HSE06, of the electrons alone, at long wavelengths predicts that wurtzstannite CZTS has a birefringence of 0.093 and a refractive index of 2.549. Experimentally, Cu2ZnSnS4 (I-4) has a refractive index of 2.812 (at 619.9 nm, 300 K, spectroscopic ellipsometry).
r2SCAN+U, of the electrons alone, at long wavelengths gives LuWO$_4$ (P-1, No. 2) a birefringence of 0.505 and a refractive index of 2.382.
HSEsol, of the electrons alone, at long wavelengths gives Ga4SnS8 (R3m) a birefringence of 0.039 and a refractive index of 2.619.
r2SCAN, of the electrons alone, at long wavelengths gives GaSI (Pca2$_1$, No. 29) a birefringence of 0.088 and a refractive index of 2.165.
r2SCAN, of the electrons alone, at long wavelengths predicts that AgInGeSe$_4$ (I-4, No. 82) has a birefringence of 0.003 and a refractive index of 2.806.
r2SCAN, of the electrons alone, at long wavelengths gives Ba$_2$YBiO$_6$ (R-3, No. 148) a birefringence of 0.016 and a refractive index of 2.088.
HSE06, of the electrons alone, at long wavelengths predicts that Ca$_2$TiO$_4$ (Pbca, No. 61) has a birefringence of 0.037 and a refractive index of 2.042.
HSE06, on the structure from r2SCAN, of the electrons alone, at long wavelengths predicts that CaFe2O4-type BaGd$_2$O$_4$ has a birefringence of 0.037 and a refractive index of 1.987.
r2SCAN+U, of the electrons alone, at long wavelengths gives GaV$_3$O$_9$ (C2/m, No. 12) a birefringence of 0.315 and a refractive index of 2.312.
r2SCANh, of the electrons alone, at long wavelengths gives CsBe$_2$(BO$_3$)F$_2$ (CBBF) (R32, No. 155) a birefringence of 0.057 and a refractive index of 1.485. Measurements on it find a size of the birefringence of 0.058 (at 1014 nm).
HSE06+D3, of the electrons alone, at long wavelengths predicts that 1T-hafnium disulfide (P-3m1, No. 164) has a birefringence of 0.628 and a refractive index of 2.719. As measured, HfS2 (P-3m1) has a refractive index of 2.49.
r2SCANh, of the electrons alone, at long wavelengths predicts that Mg$_2$Sn$_3$O$_8$ (P6$_3$mc, No. 186) has a birefringence of 0.171 and a refractive index of 1.838.
r2SCAN, of the electrons alone, at long wavelengths gives CaIn$_2$O$_4$ (calcium indate) (Pnma, No. 62) a birefringence of 0.043 and a refractive index of 2.042.
r2SCANh, of the electrons alone, at long wavelengths gives chalcopyrite BeSnAs$_2$ (I-42d, No. 122) a birefringence of 0.089 and a refractive index of 3.269.
r2SCAN, of the electrons alone, at long wavelengths gives V$_2$O$_5$ (vanadium pentoxide) (P4/n, No. 85) a birefringence of 0.510 and a refractive index of 2.318. As measured, V2O5 (Pmmn) has a refractive index of 2.42.
r2SCAN, of the electrons alone, at long wavelengths predicts that ordered Mg$_{0.8}$Cd$_{0.2}$S (I-4m2, No. 119) has a birefringence of 0.007 and a refractive index of 2.013.
PBEsol+U, of the electrons alone, at long wavelengths gives Magnéli phase V$_5$O$_9$ a birefringence of 0.801 and a refractive index of 4.037.
HSE06, on the structure from r2SCAN+U, of the electrons alone, at long wavelengths predicts that Mg2NiTa2O8 (C2/c) has a birefringence of 0.068 and a refractive index of 1.975.
r2SCANh, of the electrons alone, at long wavelengths gives Ra$_5$Nb$_2$O$_{10}$ (Cmc2$_1$, No. 36) a birefringence of 0.042 and a refractive index of 1.982.
r2SCAN, of the electrons alone, at long wavelengths predicts that Sr$_4$Ta$_2$O$_9$ (P-3c1, No. 165) has a birefringence of 0.040 and a refractive index of 1.888.
HSE06, on the structure from r2SCAN+U, of the electrons alone, at long wavelengths predicts that Mg$_2$Nb$_2$VO$_8$ (C2/c, No. 15) has a birefringence of 0.077 and a refractive index of 2.137.
HSE06, on the structure from r2SCAN, of the electrons alone, at long wavelengths gives SrFeSbO$_5$ (C2/c, No. 15) a birefringence of 0.108 and a refractive index of 1.921.
HSE06, of the electrons alone, at long wavelengths predicts that double perovskite Ba$_2$YSbO$_6$ has a birefringence of 0.000 and a refractive index of 1.949.
r2SCAN, of the electrons alone, at long wavelengths predicts that ordered Mg$_{0.75}$Zn$_{0.25}$O (Cm, No. 8) has a birefringence of 0.023 and a refractive index of 1.759.